Computed values

crystal  system  functional  remark  E_th (thermochemical, 0 K) [eV]
gas-phase dissociative electron attachment e⁻ + Hdmap → (CH3)2NCH2CHCH3⁻ + OH  parent molecule: 1-dimethylamino-2-propanol  B2GP-PLYP-D3(BJ)//ωB97X-D3(BJ)  not checked against measurements  4.02
gas-phase dissociative ionization e⁻ + Ru(CO)4(NCMe) → Ru(CO)3(NCMe)⁺ + CO + 2 e⁻  NCMe: acetonitrile  r²SCAN-D4//ωB97X-D3(BJ)  not checked against measurements  8.05
gas-phase dissociative ionization e⁻ + ZnMe2(PMe3) → ZnMe2 + PMe3⁺ + 2 e⁻  -  r²SCAN-D4//ωB97X-D3(BJ)  not checked against measurements  7.85
the gas-phase ion-pair formation e⁻ + SnCl(OH)3 → Sn(OH)3⁺ + Cl⁻ + e⁻  -  r²SCAN-D4//ωB97X-D3(BJ)  not checked against measurements  8.22
gas-phase dissociative electron attachment e⁻ + WO(NMe2) → W(NMe2)⁻ + O  -  ωB97M-V//ωB97X-D3(BJ)  not checked against measurements  6.72
reaction WF(OH)(g) + e⁻ → WF(g) + OH⁺(g) + 2e⁻  -  ωB97M-V//ωB97X-D3(BJ)  not checked against measurements; a ground state's spin is unsure  18.57
the gas-phase dissociative ionization e⁻ + Ru(O)H → RuO⁺ + H + 2 e⁻  -  r²SCAN-D4//ωB97X-D3(BJ)  not checked against measurements; a ground state's spin is unsure  11.95
gas-phase dissociative ionization e⁻ + GeMe3(SiCl3) → GeMe3⁺ + SiCl3 + 2 e⁻  -  ωB97M-V//ωB97X-D3(BJ)  not checked against measurements  9.61
dissociative attachment process e + MoFCl5 → F + MoCl5⁻ in the gas phase  -  r²SCAN-D4//ωB97X-D3(BJ)  not checked against measurements  -0.63
the gas-phase ion-pair formation e⁻ + C2HF5 → CF3CHF⁺ + F⁻ + e⁻  parent molecule: pentafluoroethane  B2GP-PLYP-D3(BJ)//ωB97X-D3(BJ)  not checked against measurements  11.23
the gas-phase ion-pair formation e⁻ + MoO2Cl(OiPr) → MoOCl(OiPr)⁺ + O⁻ + e⁻  -  ωB97M-V//ωB97X-D3(BJ)  not checked against measurements  12.67
dissociation of an isolated TaClBr4 molecule into TaBr4 and Cl⁻ upon capture of a free electron  -  PBE0-D3(BJ)//ωB97X-D3(BJ)  not checked against measurements  0.02
the gas-phase dissociative ionization e⁻ + SnCl2(OH) → SnCl(OH)⁺ + Cl + 2 e⁻  -  PBE0-D3(BJ)//ωB97X-D3(BJ)  not checked against measurements  11.51
dissociative attachment process e + SnHCl2 → Cl + SnHCl⁻ in the gas phase  -  B2GP-PLYP-D3(BJ)//ωB97X-D3(BJ)  not checked against measurements  1.00
the gas-phase dissociative ionization e⁻ + GeH2(OH2) → GeH(OH2) + H⁺ + 2 e⁻  -  CCSD(T)//ωB97X-D3(BJ)  not checked against measurements  16.61
CF3⁻ formation from SiH(CF3) by gas-phase DEA with loss of neutral SiH  -  PBE0-D3(BJ)//ωB97X-D3(BJ)  not checked against measurements  1.35